At the r²SCAN level, Au7Sn (space group Fm-3m) shows a density of states N(E) averaged over approximately EF ± 0.2 eV of 0.276 states/eV per atom. At the r²SCAN level, TiOs2Sn (space group Fm-3m, no. 225) shows a density ρ of 14.61 g/cm3, a mean distance to the closest neighbouring atom of 2.723 angstrom, a unit cell dimension a of 6.289 angstrom and an average of the 8 shortest interatomic distances from the Sn site of 2.723 angstrom. At the LDA level, Zn2Si (space group Fm-3m, no. 225) (+2% (001) biaxial strain) shows a cell volume per atom of 16.0 Å³ per atom. At the RS-DDH level, AlPS4 (space group I222, no. 23) shows a computed Eg of 4.20 eV. According to PBEsol, CsSrCO3F (space group P-6m2, no. 187) (remark: without LO-TO splitting) has a highest-frequency Γ mode without LO–TO splitting of 1433 cm-1. At the LDA level, ZrMoSe3Te (space group P3m1, no. 156) (-0.5% (0001) biaxial strain) shows a density of states N(E) averaged over approximately EF ± 0.2 eV of 0.426 states/eV per atom, an elastic strain energy of 0.587 meV per atom and a mean in-plane normal stress in the tension-positive convention of -0.608 GPa. At the vdW-DF-cx level, IrCuZn4 (space group P4/mmm, no. 123) shows a density of states N(E) averaged over approximately EF ± 0.2 eV of 0.316 states/eV per atom. At the r²SCAN level, Ag2AlGaS2Te2 (space group P1) shows a static dielectric constant κ of 9.9. At the r²SCAN level, LiSnAs (space group R-3m, no. 166) (-2% (10-10) biaxial strain) shows a computed Eg of 0.00 eV. According to LDA, Ag2ZnPbTe4 (space group I-42m, no. 121) (remark: doubtful: it includes the strain energy of another functional's geometry) has a formation energy from the elements of -0.06 eV atom⁻¹. According to PET-MAD-S 1.6 (machine-learned potential), Mg2V2O7 (space group C2/m, no. 12) (remark: without LO-TO splitting) has a highest-frequency Γ mode without LO–TO splitting of 896 cm-1. At the r2SCAN+SOC level, Ti6Si2C (space group P-62m) shows a formation energy from the elements of -0.72 eV atom⁻¹. At the DD-r2SCANH level, CsNbI6 (space group R-3m, no. 166) shows a computed lowest direct bandgap of 1.726 eV. According to r²SCAN, RhNi7 (space group Fm-3m, no. 225) has a density ρ of 9.645 g/cm3, a mean distance to the closest neighbouring atom of 2.501 angstrom, a unit cell dimension a of 7.073 angstrom and an average of the 12 shortest interatomic distances from the Ni site of 2.501 angstrom. According to r²SCAN, Ca4Pt2FeNiN2 (space group I4/mmm) (-0.8% biaxial strain in the (001) plane) has a unit cell dimension a of 6.957 angstrom, a unit-cell parameter c of 7.156 angstrom, a density ρ of 6.646 g/cm3, a mean distance to the closest neighbouring atom of 2.308 angstrom, a minimum distance from N to its nearest neighbors of 1.788 angstrom and a distance from N to its farthest first-shell neighbor of 1.790 angstrom. At the MACE-MPA-0 (machine-learned potential) level, Ag2BiGaO4 (space group P-3m1) shows a bulk modulus B0 of 96 GPa. According to HISS, thortveitite-type Mg2P2O7 has a wavenumber of the lowest-lying optical phonon at the Brillouin zone centre (negative if imaginary) of 92.50 cm-1. According to LDA, Cd2Zn3S2Se3 (space group Imm2, no. 44) (biaxially strained by +1.5% in the (001) plane, cell otherwise fixed) has an elastic strain energy of 4.531 meV per atom and a mean in-plane normal stress in the tension-positive convention of 2.069 GPa. According to revTPSS, L10 AuCu (-1.6% uniaxial deformation along [001]) (remark: doubtful) has a Fermi-surface average of vF of 9.509 10⁵ m/s. According to HISS, ZrInAl2 (space group I-4m2, no. 119) has a density of states N(E) averaged over approximately EF ± 0.2 eV of 0.262 states/eV per atom and a Fermi-surface average of vF of 8.056 10⁵ m/s. At the r²SCAN level, TiWVC3 (space group P3m1, no. 156) (-1% (10-10) biaxial strain) shows a cell volume per atom of 9.7 Å³ per atom. At the r²SCAN level, Ba3MoO6 (space group C2/m, no. 12) (-1% (010) biaxial strain) shows a unit cell dimension a of 10.39 angstrom, a unit-cell edge length b of 6.152 angstrom, a unit-cell parameter c of 6.252 angstrom, a density ρ of 6.006 g/cm3, a mean distance to the closest neighbouring atom of 2.144 angstrom and a minimum distance from Ba to its nearest neighbors of 2.579 angstrom. At the r²SCAN level, ZrPt3Si2 (space group P6/mmm, no. 191) (at the lattice parameters of ZrCo3Si2) shows a computed Eg of 0.00 eV. At the PBEsol level, Ta2ZrMoP4 (space group Pmm2) (on the lattice of Ta2NbMoP4) (remark: doubtful) shows an electron-phonon resistivity at 300 K of 34.8 micro-ohm cm.